Formula	System	Functional	Remark	Diagonal component of the surface stress tensor along the 3.01 Å cell edge (tension positive) [N/m]	τ⊥ (surface stress normal to the 3.01 Å cell edge, tension positive) [N/m]	Magnitude of the surface shear stress along the 3.01 Å cell edge [N/m]
free-standing rock-salt (Fm-3m) ZnO(110) slab with 10 cation layers	bare	r2SCAN+rVV10	not checked against measurements	-2.49	6.83	0.01